Formula & Method & Remark & Minimum energy thermochemically required for the reaction at 0 K [eV] \\
\hline
gas-phase ion-pair formation e⁻ + SH(NMe2) → SH⁻ + NMe2⁺ + e⁻ & r2SCAN-D4//ωB97X-D3(BJ) & not checked against measurements; a ground state's spin is unsure; the ion is taken intact, though it has a lower isomer & 8.67 \\